Simulation summary

compound & case & method & remark & solution energy per Dy from bixbyite-type (C-type) Dy₂O₃, precipitating monoclinic ZrO₂ [eV per Dy] \\
\hline
a free-standing (100) film of 6 cation layers cut from polar orthorhombic (Pca21) ZrO2 & polar axis c, 1×2 cell, bare, doped with 2 Dy for Zr and 1 O vacancy per 51 Å² cell, dopants in the outermost cation layer & one-shot HSE06 on r2SCAN+rVV10 orbitals and geometries & not checked against measurements; the doped film is only metastable & 0.245 \\